First-principles data

m-ZrO$_{2}$, substitutional molybdenum impurity at the zirconium site, charge -1, spin 3/2, about C1 symmetry, nucleus: Zr with 7 O at 2.06 to 2.27 Å, 3.18 Å from the atom with the most spin / hybrid DFT (HSE06) (remark: hardly checked against measurements for such a metal; the isotropic part is numerically unsure by about 3 MHz; the isotropic part lacks core polarization) / zirconium-91 principal hyperfine coupling (smallest in magnitude) -3.76 MHz / ⁹¹Zr principal hyperfine coupling constant of intermediate magnitude -4.14 MHz / largest-magnitude principal value of the ⁹¹Zr hyperfine tensor -4.73 MHz